Simulation summary

r2SCAN+rVV10 run on RbK2NpS4 (space group P2/m) finished: Np–S nearest-neighbor distance = 2.49 Å, K–S nearest-neighbor distance = 3.05 Å, Rb–S nearest-neighbor distance = 3.17 Å
r2SCAN run on orthorhombic Ga2 Pt2 Rh1 Sn1 Y3 (space group Amm2) finished: interband imaginary permittivity ε″ at 3 eV = 15, interband imaginary permittivity ε″ at 5 eV = 8.6
r2SCAN shifted to the HSE06 gap run on Ba3In2MoO9 (space group P-3m1) finished: direct absorption onset at α = 1 μm⁻¹ = 3.10 eV, calculated optical absorption onset relative to E_g = 0.09 eV, direct absorption onset at α = 10 μm⁻¹ = 4.00 eV, optical absorption coefficient for vertical transitions at a wavelength of 589 nm = 0.00 per μm, ideal PCE at 0.5 μm absorber thickness (direct transitions only) = 3.2 %
r2SCAN run on tetragonal Mg9 Pd2 Sr1 (space group I4_1/amd) finished: L* = 89, a* = 0.00, CIELAB b* (+ yellow, − blue) = 5, CIELAB chroma C* = 5
r2SCAN run on tetragonal Ta1 Ti4 Zn3 (space group P4/mmm) finished: Ti–Zn nearest-neighbor distance = 2.73 Å, Ti–Ta nearest-neighbor distance = 2.80 Å
r2SCAN+U+rVV10 run on Cs2PbCoBr6 (space group C2/m) finished: average Bader charge of Cs = 0.86 e, average Bader charge of Pb = 1.15 e, average Bader charge of Co = 1.13 e, average Bader charge of Br = -0.67 e
r2SCAN run on Re3Fe2 (space group P4132) finished: shear elastic modulus = 67.5 GPa, E-modulus = 188 GPa, Poisson coefficient = 0.39, crystal density = 16.8 g cm⁻³, bulk modulus B = 288 GPa, universal elastic anisotropy index = 0.01
r2SCAN+U run on A-site-ordered BaPrMn2O6 finished: bulk modulus K = 177 GPa
r2SCAN+U run on hexagonal Cr9 Fe3 O19 Sr1 (space group P6_3/mmc) finished: Fe–O nearest-neighbor distance = 1.87 Å, Cr–O nearest-neighbor distance = 1.91 Å, Sr–O nearest-neighbor distance = 2.75 Å
r2SCAN run on monoclinic Ca1 Cu1 Sn2 (space group P2_1/m) finished: reflectivity at 450 nm = 50 %, reflectivity at 550 nm = 52 %, reflectivity at 633 nm = 52 %, reflectivity at 650 nm = 52 %
r2SCAN run on La2Rh6SnB (space group R-3m) finished: ⟨V_Bader⟩(La) = 21.4 Å3, ⟨V_Bader⟩(Rh) = 19.3 Å3, ⟨V_Bader⟩(Sn) = 20.5 Å3, ⟨V_Bader⟩(B) = 6.1 Å3
r2SCAN run on ZnSO4 (space group F-43m) finished: shear elastic modulus = 9.6 GPa, E-modulus = 27.6 GPa, Poisson coefficient = 0.44, crystal density = 2.27 g cm⁻³, bulk modulus B = 78.6 GPa, universal elastic anisotropy index = 1.9; vs observed: ZnSO4 (orthorhombic, Pnma): density 3.8 g/cm³ (298 K)